Simulation summary

We ran r2SCAN on an O atom (bonded to 1 In and 2 Ga; 3.51 Å from the defect) at an O vacancy holding one H (charge -1; as H on metal; the missing O was bonded to 1 In and 2 Ga; nearest metals Ga at 1.9 Å, In at 2.5 Å, Ga at 2.7 Å, In at 3.0 Å and In at 3.6 Å) in non-crystalline In–Ga–Zn oxide with [In]:[Ga]:[Zn] = 1:2:1 (remark: such values missed their lab check; a learned potential made the glass; metals trap two of the electrons, and in HSE06 such forms are almost never as stable as charge +1; includes a lasting rearrangement of the glass) and found that its ¹⁷O quadrupolar coupling constant C_Q is 5.69 MHz and its electric-field-gradient (EFG) asymmetry η is 0.13.
When an O atom (bonded to 2 Ga and 1 Zn; 3.09 Å from the defect) at an O vacancy (charge +2; the missing O was bonded to 2 Ga and 1 Zn; nearest metals Zn at 1.6 Å, Ga at 2.3 Å, Ga at 2.3 Å, Ga at 2.6 Å and Ga at 3.2 Å) in amorphous InGaZnO4 is calculated with HSE06 on r²SCAN geometries (remark: such values missed their lab check; a learned potential made the glass; the sign means little, as η is near 1), the ¹⁷O quadrupolar coupling constant C_Q is -4.21 MHz.
When an O atom (bonded to 1 In, 1 Ga and 1 Zn at 1.80 to 2.02 Å) in non-crystalline In–Ga–Zn oxide with [In]:[Ga]:[Zn] = 1:3:2 (pristine, quenched model 7) is calculated with r²SCAN with semicore states (remark: such values missed their lab check; a learned potential made the glass), the ¹⁷O quadrupolar coupling constant C_Q is 5.36 MHz.
We ran HSE06 on r²SCAN geometries on an O atom (bonded to 2 In and 1 Ga at 1.81 to 2.23 Å) in amorphous In-Ga-Zn oxide (In:Ga:Zn = 3:1:2) (defect-free, quenched sample 6) (remark: such values missed their lab check; a learned potential made the glass) and found that its ¹⁷O quadrupolar coupling constant C_Q is 5.44 MHz.
We ran r2SCAN on an O atom (bonded to 1 In and 2 Zn; 2.79 Å from the defect) at interstitial H (charge -1; as H on metal; nearest metals In at 1.9 Å, In at 2.0 Å, Zn at 2.5 Å, Ga at 2.7 Å and Zn at 3.1 Å) in non-crystalline In–Ga–Zn oxide with [In]:[Ga]:[Zn] = 2:2:1 (remark: such values missed their lab check; a learned potential made the glass; usually not the lowest form at this charge; includes a lasting rearrangement of the glass) and found that its ¹⁷O quadrupolar coupling constant C_Q is 5.44 MHz and its electric-field-gradient (EFG) asymmetry η is 0.46.
We ran r2SCAN on an O atom (bonded to 3 In and 1 Zn; 2.60 Å from the defect) at an O vacancy holding one H (charge -1; as H on metal; the missing O was bonded to 3 In and 1 Ga; nearest metals Ga at 1.6 Å, In at 2.2 Å, In at 2.4 Å, In at 2.5 Å and Ga at 3.4 Å) in non-crystalline In–Ga–Zn oxide with [In]:[Ga]:[Zn] = 2:1:2 (remark: such values missed their lab check; a learned potential made the glass; the structure isn't a minimum in HSE06; it may ionize in a larger cell; metals trap two of the electrons, and in HSE06 such forms are almost never as stable as charge +1) and found that its ¹⁷O quadrupolar coupling constant C_Q is -1.61 MHz and its electric-field-gradient (EFG) asymmetry η is 0.37.
We ran HSE06 on r²SCAN geometries on an O atom (bonded to 4 In; 3.80 Å from the defect) at an O vacancy (charge +2; the missing O was bonded to 4 In; nearest metals In at 2.4 Å, In at 2.5 Å, In at 2.6 Å, In at 3.1 Å and In at 3.2 Å) in amorphous InGaO_x (In/Ga = 3/1) (remark: such values missed their lab check; a learned potential made the glass; includes a lasting rearrangement of the glass) and found that its ¹⁷O quadrupolar coupling constant C_Q is -1.79 MHz.
When an O atom (bonded to 1 In, 1 Ga and 2 Zn; 2.66 Å from the defect) at an O vacancy holding one H (charge +1; as H on metal; the missing O was bonded to 2 In, 1 Ga and 1 Zn; nearest metals Ga at 2.0 Å, In at 2.3 Å, In at 2.5 Å, Zn at 2.5 Å and In at 3.4 Å) in non-crystalline In–Ga–Zn oxide with [In]:[Ga]:[Zn] = 5:1:3 is calculated with r2SCAN (remark: such values missed their lab check; a learned potential made the glass), the ¹⁷O quadrupolar coupling constant C_Q is -2.57 MHz and the electric-field-gradient (EFG) asymmetry η is 0.23.